Calculated properties

crystal  space group  method  remark  heat of formation [eV per atom]
Ag3SF  R3  r²SCAN+D3(BJ)  doubtful: it includes the strain energy of another functional's geometry  -0.52
ScInSe3  P21/m  GGA-PBEsol  -  -1.09
CaHf<sub>2</sub>Pt<sub>3</sub>  P4/mmm  AM05  -  -0.95
AsLaNPt  P4/nmm  r²SCAN+SOC  doubtful: it includes the strain energy of another functional's geometry  -0.87